Within r²SCAN+rVV10//rev-vdW-DF2, H atom adsorbed on Ru(0001) at a CH3 precoverage of 5.9 nm⁻² (1.02 nm² surface supercell) (remark: the same calculation in rev-vdW-DF2 missed its lab check on clean surfaces) is found to have a formation energy (against H2(g)) of -0.60 eV and a change in adsorption energy from the clean surface (positive if weaker) of 0.13 eV.